Simulation summary

At the PET-OMat-S (machine-learned potential) level, a Ni3Al2Sb2(0 1 0) slab (space group Cm) (9.8 Å slab) shows an E_surf of 1.11 J/m².
According to LDA, the (11-20) surface of PbCdSeTe (space group R3m) (4.4 Å film) (remark: doubtful: it includes the strain energy of another functional's geometry) has an E_surf of 0.34 J/m².
According to PBE, the (11-20) surface of LiZnSb (space group P63mc) (8.7 Å film) (remark: doubtful: it includes the strain energy of another functional's geometry) has an E_surf of 0.51 J/m².
At the PBEsol level, a zinc-blende boron nitride(1 1 0) slab (6.4 Å slab) (remark: doubtful: it includes the strain energy of another functional's geometry) shows an E_surf of 3.16 J/m².
At the PBEsol level, a TaW(0 1 0) slab (space group Cmmm) (13.9 Å slab) (remark: doubtful: it includes the strain energy of another functional's geometry) shows an E_surf of 3.01 J/m².
At the PBE level, a CdZn4S4Se(11-20) slab (space group R3m) (3.9 Å slab) shows an E_surf of 0.22 J/m².
According to r2SCAN, a ThGaSi(1 0 0) slab (space group I-4m2) (8.3 Å slab) has an E_surf of 1.25 J/m².
According to PBEsol, the (100) surface of GeSiO4 (space group Pmn21) (8.3 Å film) has an E_surf of 2.26 J/m².
At the r2SCAN level, a Zn6As3BrCl2(10-10) slab (space group P31m) (18.5 Å slab) shows an E_surf of 0.13 J/m².
According to PBEsol, the (001) surface of NiWO4 (space group P2/c) (4.9 Å film) (remark: not the ground state) has an E_surf of 1.12 J/m².
At the PBE level, a MgCd2SeTe2(11-20) slab (space group P3m1) (6.8 Å slab) shows an E_surf of 0.26 J/m².
At the PET-OMat-S (machine-learned potential) level, the (110) surface of FePtNi2 (space group Pmmm) (8.4 Å film) shows an E_surf of 1.79 J/m².
According to PBEsol, the (110) surface of Li2AgIn (space group F-43m) (9.2 Å film) has an E_surf of 0.86 J/m².
According to r2SCAN, a LaY2LuO6(11-20) slab (space group P3m1) (7.4 Å slab) (remark: doubtful: it includes the strain energy of another functional's geometry) has an E_surf of 1.32 J/m².
According to PET-MAD-S 1.6 (machine-learned potential), the (010) surface of MgCdZn2O4 (space group Amm2) (12.0 Å film) has an E_surf of 2.69 J/m².
According to PBEsol, a Ti2SiGe(1 0 0) slab (space group C2/m) (4.4 Å slab) has an E_surf of 1.13 J/m².
According to MACE-MPA-0 (machine-learned potential), a NbTa2O6(10-10) slab (space group P-3m1) (9.4 Å slab) has an E_surf of 0.60 J/m².
According to PET-OMat-S (machine-learned potential), the (100) surface of LaSH (space group P4/nmm) (12.2 Å film) has an E_surf of 0.93 J/m².
At the r2SCAN level, the (1 1 0) face of Lu2Si2O7 (lutetium pyrosilicate) (space group C2/m) (15.9 Å slab) (remark: doubtful: it includes the strain energy of another functional's geometry) shows an E_surf of 1.17 J/m².
At the r2SCAN level, a CoFe(11-20) slab (space group P-6m2) (7.5 Å slab) (remark: doubtful: it includes the strain energy of another functional's geometry) shows an E_surf of 1.68 J/m².
At the PW91 level, a WMoO4(1 0 0) slab (space group Cmmm) (13.9 Å slab) (remark: doubtful: it includes the strain energy of another functional's geometry) shows an E_surf of 1.52 J/m².
According to PBEsol, a Sn2CGe(11-20) slab (space group P3m1) (5.9 Å slab) (remark: doubtful: it includes the strain energy of another functional's geometry) has an E_surf of 0.42 J/m².
According to PBEsol, a BaAg2As2(1 0 0) slab (space group I4/mmm) (6.7 Å slab) has an E_surf of 0.81 J/m².
At the revPBE level, a MnP-type nickel monosilicide(1 0 0) slab (space group Pnma) (7.7 Å slab) (remark: doubtful: it includes the strain energy of another functional's geometry) shows an E_surf of 2.07 J/m².
At the MACE-MPA-0 (machine-learned potential) level, a Ga2AsSb(11-20) slab (space group P3m1) (8.4 Å slab) shows an E_surf of 0.38 J/m².
According to PBE, the (111) surface of Ta (space group Im-3m) (10.5 Å film) has an E_surf of 2.74 J/m². When Ta (bcc, Im-3m) is measured, the mean surface energy is 2.9 J/m² (value for 0 K).
At the PBEsol level, a L12 TaCo3(1 1 1) slab (space group Pm-3m) (4.1 Å slab) shows an E_surf of 3.00 J/m².
At the r2SCAN level, the (110) surface of AgPb (space group Pm-3m) (10.4 Å film) (remark: doubtful: it includes the strain energy of another functional's geometry) shows an E_surf of 0.50 J/m².
According to AM05, a WC-type niobium nitride(11-20) slab (8.8 Å slab) (remark: doubtful: it includes the strain energy of another functional's geometry) has an E_surf of 3.15 J/m².
According to PBEsol, a Ta2AsP(0 1 0) slab (space group Imm2) (10.2 Å slab) has an E_surf of 2.84 J/m².
At the PBE level, the (110) surface of Pb4SSe3 (space group P4/mmm) (9.1 Å film) (remark: doubtful: it includes the strain energy of another functional's geometry) shows an E_surf of 0.26 J/m².
According to PBEsol, the (1 1 0) face of AlAs (aluminum arsenide) (14.1 Å slab) (remark: doubtful: it includes the strain energy of another functional's geometry) has an E_surf of 0.82 J/m².